Simulation summary

compound; system; method; remark; reaction energy for separately adsorbed reactants and products [eV]
elementary step Si2H6* → SiH3SiH2* + H* on tetragonal WSi2(112) (Si termination) with CH3 pre-adsorbed at 4.8 per nm²; in-plane cell area 1.24 nm²; r2SCAN+rVV10//rev-vdW-DF2; "not checked against measurements; the layer rearranges into a higher form than its reference, and a lower one may exist"; 0.05